1. O_i near the a-HfO2/a-In2O3 interface, 1.0 Å into the amorphous In2O3 from interface 1, bonded to 1 Hf + 2 In at charge +2, bonded to 2 Hf + 2 In at charge -2: DFT-r2SCAN (remark: one site in one model; shallow levels aren't counted; the defect moves or rebonds away from this site; its depth differs with its charge) preferred charge state for a Fermi level at the valence band top of amorphous In2O3 2 e, charge state of lowest formation energy at the conduction band minimum of amorphous In2O3 -2 e